DFT results

NiSbO$_{2}$ (C222$_{1}$), uniaxial [100] strain of +3%
functional: v2-sregTM
magnetic moment: 0.26 Bohr magnetons per atom

manganese cobalt nickel telluride (MnCoNi$_{2}$Te$_{8}$) (C2/m)
functional: rVV10
remark: not the ground state
magnetic moment: 0.22 Bohr magnetons per atom

TiBrCl2 (P1)
functional: rVV10
magnetic moment: 0.25 Bohr magnetons per atom

chromium aluminum gallium carbide (Cr$_{6}$AlGa$_{2}$C$_{3}$) (C2/m)
functional: r²SCAN
remark: doubtful
magnetic moment: 0.54 Bohr magnetons per atom

elpasolite cesium sodium iron chloride, applied [001]–[110] shear of +2.25%
functional: mBEEF
magnetic moment: 0.50 Bohr magnetons per atom

CsCl-type cobalt monosilicide, uniaxial [001] strain of +1%, laterally clamped
functional: HSE
magnetic moment: 0.47 Bohr magnetons per atom

indium iron vanadium bromide (InFeVBr$_{6}$) (P312)
functional: PBEsol+SOC
remark: not the ground state
magnetic moment: 0.72 Bohr magnetons per atom

Ba3IrO6 (C2/m)
functional: optB86b-vdW
remark: not the ground state
magnetic moment: 0.30 Bohr magnetons per atom

intermetallic MgMnPt$_{2}$ (Pmmm), uniaxial [110] strain of +0.75%
functional: AM05
magnetic moment: 0.00 Bohr magnetons per atom

Zn3Pt6CoNi2 (C2/m), on the lattice of Mg3Pt6CoNi2
functional: HSE
magnetic moment: 0.48 Bohr magnetons per atom

hexagonal InFeO3 (P63/mmc), at 3 GPa
functional: rSCAN
remark: not the ground state
magnetic moment: 0.99 Bohr magnetons per atom

intermetallic Zr$_{5}$VAu$_{2}$ (P$\bar{4}$m2)
functional: PBEsol+SOC
remark: not the ground state
magnetic moment: 0.12 Bohr magnetons per atom

copper manganese arsenide (CuMnAs) (P4/nmm), ε$_{biax}$ = -2% in the (001) plane
functional: BLYP
remark: not the ground state
magnetic moment: 0.82 Bohr magnetons per atom

manganese cadmium nitride (Mn$_{3}$CdN) (Pm$\bar{3}$m)
functional: GGA-PBEsol
remark: not the ground state
magnetic moment: 0.85 Bohr magnetons per atom

MnGe$_{2}$I$_{6}$ (C2/m), lattice parameters set to MgGe$_{2}$I$_{6}$ values
functional: HSE
magnetic moment: 0.56 Bohr magnetons per atom

Ru$_{4}$S$_{3}$OCl$_{4}$ (P3m1)
functional: HSE
remark: doubtful
magnetic moment: 0.17 Bohr magnetons per atom

intermetallic Mn$_{3}$Al$_{2}$Sn (P$\bar{3}$m1)
functional: r2SCAN+SOC
magnetic moment: 1.62 Bohr magnetons per atom

Ba2MnTeO6 (Fm-3m), -0.75% biaxial strain in the (001) plane
functional: HSE
remark: not the ground state
magnetic moment: 0.50 Bohr magnetons per atom

intermetallic TiRuNiZn (Pmmm), lattice parameters set to ScRuNiZn values
functional: vdW-DF
magnetic moment: 0.00 Bohr magnetons per atom

FeBe3 (P4/mmm), +0.8% uniaxial strain along [110]
functional: rev-vdW-DF2
remark: not the ground state
magnetic moment: 0.00 Bohr magnetons per atom

Mn2CSb (P63/mmc), on the lattice of Nb2CSb
functional: LAK
magnetic moment: 1.83 Bohr magnetons per atom

intermetallic Fe$_{5}$Ga (Cmmm), ε$_{biax}$ = +1.6% in the (001) plane
functional: WC
magnetic moment: 1.88 Bohr magnetons per atom

CrF3 (R-3c)
functional: HSE
magnetic moment: 0.75 Bohr magnetons per atom

K2MnCl4Br2 (I4/mmm), +1.2% biaxial strain in the (001) plane
functional: r2SCAN+rVV10
magnetic moment: 0.33 Bohr magnetons per atom